Simulation summary

reduced-density amorphous InGaZnO<sub>4</sub> (ρ = 4.75 g cm⁻³), In atom (neighbours O at 2.07, 2.09, 2.12, 2.17 and 2.28 Å; nearest metal Zn at 3.08 Å; 7.76 Å from the defect) at an O vacancy (charge +1; the missing O was bonded to 2 In, 1 Ga and 1 Zn; nearest metals Ga at 1.9 Å, Zn at 2.4 Å, In at 2.7 Å, In at 2.8 Å and Zn at 3.4 Å) by r2SCAN (remark: a learned potential made the glass; this form is never the stable one in HSE06) -> local s spin magnetization inside the PAW sphere 0.002 electrons, n<sub>p</sub>↑ − n<sub>p</sub>↓ within the atomic PAW sphere 0.000 electrons, d-orbital spin population in the atom's PAW sphere 0.000 electrons